Computed values

paraelectric SbSI in Pnma, orthorhombic by r2SCAN and r2SCAN+rVV10 => ε_inf 9.05, ε_ion 110, real part of the refractive index 3.01, refractive index anisotropy (Δn) 0.949, normal-incidence reflectance below the band gap 0.251, high-frequency polarizability α∞ 15.7 Å³ per formula unit [lab value: SbSI (phase not stated): electronic permittivity 10 (along c, 295 K), refractive index 3.8 (single crystal, greatest principal value, typical value)]
aluminogermanate sodalite Na4Al3Ge3O12Cl by HSE06 => ε_inf 2.27, real part of the refractive index 1.51, refractive index anisotropy (Δn) 0.000, normal-incidence reflectance below the band gap 0.041, high-frequency polarizability α∞ 26.2 Å³ per formula unit
double perovskite La2MgPtO6 by r²SCAN => ε_inf 5.03, ε_ion 13.9, real part of the refractive index 2.24, refractive index anisotropy (Δn) 0.030, normal-incidence reflectance below the band gap 0.147, high-frequency polarizability α∞ 17.1 Å³ per formula unit
NiPtO3 in R-3 by r2SCAN+U and HSE06 => ε_inf 6.22, ε_ion 3.18, real part of the refractive index 2.49, refractive index anisotropy (Δn) 0.149, normal-incidence reflectance below the band gap 0.183, high-frequency polarizability α∞ 8.03 Å³ per formula unit
CdTiO3 in Pmc21, orthorhombic by HSE06 => ε_inf 5.52, real part of the refractive index 2.35, refractive index anisotropy (Δn) 0.031, normal-incidence reflectance below the band gap 0.162, high-frequency polarizability α∞ 7.91 Å³ per formula unit
CuNi2TeO6 in P1, triclinic by r2SCAN+U and HSE06 => ε_inf 4.48, ε_ion 6.12, real part of the refractive index 2.12, refractive index anisotropy (Δn) 0.079, normal-incidence reflectance below the band gap 0.128, high-frequency polarizability α∞ 13.5 Å³ per formula unit
Ba3WO6 in C2/m by r²SCAN => ε_inf 4.20, ε_ion 24.3, real part of the refractive index 2.05, refractive index anisotropy (Δn) 0.012, normal-incidence reflectance below the band gap 0.118, high-frequency polarizability α∞ 20.9 Å³ per formula unit
scheelite-type LuVO4 in I41/a, tetragonal by r²SCAN => ε_inf 4.84, ε_ion 11.1, real part of the refractive index 2.20, refractive index anisotropy (Δn) 0.116, normal-incidence reflectance below the band gap 0.141, high-frequency polarizability α∞ 9.10 Å³ per formula unit
La3InS6 in Cmc21, orthorhombic by HSE06 => ε_inf 5.52, real part of the refractive index 2.35, refractive index anisotropy (Δn) 0.074, normal-incidence reflectance below the band gap 0.162, high-frequency polarizability α∞ 38.3 Å³ per formula unit
InTe in R-3m by r2SCAN and r2SCAN+rVV10 => ε_inf 8.51, ε_ion 2.22, real part of the refractive index 2.92, refractive index anisotropy (Δn) 0.073, normal-incidence reflectance below the band gap 0.240, high-frequency polarizability α∞ 12.3 Å³ per formula unit
pyrite-type RuSe2 by r²SCAN => ε_inf 16.4, ε_ion 4.38, real part of the refractive index 4.05, refractive index anisotropy (Δn) 0.000, normal-incidence reflectance below the band gap 0.364, high-frequency polarizability α∞ 10.6 Å³ per formula unit
double perovskite Ba2InTaO6 by r²SCAN => ε_inf 4.34, ε_ion 21.7, real part of the refractive index 2.08, refractive index anisotropy (Δn) 0.000, normal-incidence reflectance below the band gap 0.124, high-frequency polarizability α∞ 18.0 Å³ per formula unit
RbHTeOF4 in C2/c by r²SCAN => ε_inf 2.25, ε_ion 3.49, real part of the refractive index 1.50, refractive index anisotropy (Δn) 0.043, normal-incidence reflectance below the band gap 0.040, high-frequency polarizability α∞ 9.23 Å³ per formula unit
Ba2SrIn2As4 in C2/m, monoclinic by HSE06 => ε_inf 10.0, real part of the refractive index 3.17, refractive index anisotropy (Δn) 0.358, normal-incidence reflectance below the band gap 0.270, high-frequency polarizability α∞ 48.1 Å³ per formula unit
cubic Ba2BiTaO6 by HSE06 => ε_inf 4.75, real part of the refractive index 2.18, refractive index anisotropy (Δn) 0.000, normal-incidence reflectance below the band gap 0.138, high-frequency polarizability α∞ 21.1 Å³ per formula unit
Ca2VO3(AsO4) in Cm, monoclinic by HSE06 => ε_inf 3.02, real part of the refractive index 1.74, refractive index anisotropy (Δn) 0.038, normal-incidence reflectance below the band gap 0.073, high-frequency polarizability α∞ 15.4 Å³ per formula unit